Calculated properties

monoclinic ordered Al₁.₅Ga₀.₅O₃ [Cm, monoclinic]
functional: PBEsol
hole mass (harmonic mean over directions): 3.749 m_e